Computed values

[HSE06] ZrMgTe₂ (No. 194), 0.5 GPa: unit-cell parameter a = 4.028 Å, lattice constant c = 14.09 Å, crystal density = 6.222 g cm⁻³, mean nearest-neighbour distance = 2.907 Å, shortest Zr–neighbor distance in the first coordination shell = 2.936 Å, maximum distance from Zr to its first-shell neighbors = 2.936 Å
[r²SCAN] Cd5Hg3Se6Te2 (R3m): unit-cell parameter a = 4.428 Å, lattice constant c = 86.58 Å, crystal density = 6.414 g cm⁻³, mean nearest-neighbour distance = 2.690 Å, shortest Te–neighbor distance in the first coordination shell = 2.786 Å, maximum distance from Te to its first-shell neighbors = 2.838 Å
[PBEsol] SnMgCl₆ (No. 149): unit-cell parameter a = 6.106 Å, lattice constant c = 5.660 Å, crystal density = 3.232 g cm⁻³, mean nearest-neighbour distance = 2.468 Å
[PBEsol] ZnCd₂S₃ (No. 156): unit-cell parameter a = 3.999 Å, lattice constant c = 19.83 Å, crystal density = 4.674 g cm⁻³, mean nearest-neighbour distance = 2.430 Å